At the r2SCAN level, ScTi5Co6 [Immm] shows a DOS within ~0.4 eV of E_F of 0.536 states/eV per atom, a spin polarization around the Fermi energy of 61.13 % and a largest local magnetic moment (spin contribution) of 1.382 μ_B.
At the r2SCAN+rVV10 level, a substitutional vanadium impurity at the titanium site in TiCu2Al [Fm-3m] (1 of 8 replaced) shows a DOS within ~0.4 eV of E_F of 0.434 states/eV per atom, a spin polarization around the Fermi energy of 14.36 %, a total magnetization of the cell of 1.925 μ_B and a largest local magnetic moment (spin contribution) of 2.094 μ_B.
According to r2SCAN, Y8ZnAl2 [C2/m] has a DOS within ~0.4 eV of E_F of 0.962 states/eV per atom.
According to PBEsol, a substitutional tin impurity at the indium site in Pd2InGa [P63/mmc] (1 of 8 replaced) has a DOS within ~0.4 eV of E_F of 0.282 states/eV per atom.
According to mBEEF, V6AsP [Pm-3] has a DOS within ~0.4 eV of E_F of 0.706 states/eV per atom.
According to HSE06, Sr3LaTaAl3O12 [Amm2] has a DOS within ~0.4 eV of E_F of 0.308 states/eV per atom.
According to N12, IrRhCoAl3 [Pmm2] has a DOS within ~0.4 eV of E_F of 0.388 states/eV per atom and a largest local magnetic moment (spin contribution) of 0.000 μ_B.
According to r2SCAN, a substitutional zirconium impurity at the niobium site (next to 3 C and 3 N) in TaNb2CN2 [P-6m2] (1 of 16 replaced) has a DOS within ~0.4 eV of E_F of 0.330 states/eV per atom.